Calculations on an O atom (bonded to 1 Ga and 3 Zn; 2.90 Å from the defect) at an O vacancy holding one H (charge +1; as H on metal; the missing O was bonded to 2 Ga and 1 Zn; nearest metals Ga at 1.8 Å, Ga at 1.9 Å, Zn at 2.6 Å, Zn at 3.0 Å and Zn at 3.2 Å) in underdense amorphous InGaZnO4 of density 5.24 g/cm³ with r²SCAN (remark: not checked against measurements; a learned potential made the glass; without the cell's charged background, about 0.2 eV higher per unit of positive charge; with the core hole its sign may differ) yield an initial-state O 1s core-level binding energy shift relative to the O average in the defect-free film of 0.04 eV and an O 1s binding energy shift in the initial-state approximation, relative to the same atom without the defect of 0.18 eV. Calculations on the Zr vacancy on Al/Zr-terminated CrB-type ZrAl(001) (ideal cut) with r²SCAN (remark: not checked against measurements; its lowest form is Al vacancy plus Al on Zr's site; may include the magnetism of the slab's underside; uses lower magnetic states in which it wasn't relaxed; this ideal face wouldn't be stable in equilibrium) yield a Vineyard frequency prefactor, hop along [100] of 89 THz and an abs(ν‡), imaginary mode at the transition state, along [100] of 2.3 THz. Calculations on Br2/RuAl(110), clean surface (coverage 1.00 per nm², reacted: split into 2 × Br (on Ru), 1 Br-Br bond opened) with vdW-DF2 (remark: the same calculation in r2SCAN+rVV10 missed its lab check) yield a reactive adsorption energy from the gas (negative if exothermic) of -3.64 eV. Calculations on an O atom (bonded to 1 In, 1 Ga and 1 Zn; 3.30 Å from the defect) at an O vacancy (charge 0; the missing O was bonded to 2 In and 2 Zn; nearest metals In at 1.7 Å, Zn at 2.1 Å, In at 2.2 Å, Zn at 2.6 Å and Ga at 3.2 Å) in amorphous In-Ga-Zn oxide (In:Ga:Zn = 3:1:1) with LAK on r2SCAN geometries (remark: such values missed their lab check; a learned potential made the glass) yield a ¹⁷O NMR quadrupolar coupling parameter C_Q of 4.28 MHz. Calculations on cubic Au (space group Fm-3m) (cell and coordinates from the r²SCAN meta-GGA) with r²SCAN yield a ballistic conductance per unit area across the (001) plane of 0.867 ×10¹⁵ S/m², a ballistic conductance per unit area across the (110) plane of 0.903 ×10¹⁵ S/m² and a ballistic conductance per unit area across the (111) plane of 0.845 ×10¹⁵ S/m². With r²SCAN, we obtain for a Ga atom (bonded to 5 O; 3.44 Å from the defect) at an O vacancy (charge +2; the missing O was bonded to 3 In and 1 Zn; nearest metals Zn at 2.1 Å, In at 2.2 Å, In at 2.3 Å, In at 2.3 Å and Ga at 3.4 Å) in amorphous mixed oxide of indium, gallium and zinc in the atomic proportions 10:1:1 (remark: not checked against measurements; a learned potential made the glass; without the cell's charged background, about 0.2 eV higher per unit of positive charge; with the core hole its sign may differ) an initial-state Ga 1s core-level binding energy shift relative to the Ga average in the defect-free film of 0.35 eV and a Ga 1s binding energy shift in the initial-state approximation, relative to the same atom without the defect of 0.30 eV. With r2SCAN on r2SCAN+rVV10 geometries, we obtain for a C atom (in C9H17N2Zr; bonded to 3 H and N; one of 4 alike) of the adsorbed product of the step O-H* + ZrCp(NMe2)3 → O-Zr(C5H5)(NMe2)2* + HNMe2 on hydroxylated hexagonal La2O3(0001) (10.0 OH/nm²) (surface concentration Γ = 0.83 nm⁻²) (remark: one of several forms of this termination; the surface is metastable, as it has a lower form; the product may have lower forms; a little less sure, as it converged slowly) a final-state partial charge on C from Bader analysis, including the charge of the core hole of -0.75 e and a screening electrons gained by the adsorbate with the core hole (Bader count, which overstates charge transfer) of 0.12. With r2SCAN+rVV10, we obtain for a 4-atom Rh cluster on hydroxylated α-Al2O3(0001), with 15.3 bridging OH per nm² (lowest heaped or upright form) a smallest Rh-Rh separation within the cluster of 2.42 Å, a minimum distance to surface H atoms of 2.25 Å, a cluster net charge from Bader analysis of 0.01 e, a ms of the cluster (Hirshfeld, net) of 6.0 μ_B and a cluster/support interaction energy with the isolated cluster kept at its adsorbed geometry (positive for attraction) of 2.32 eV.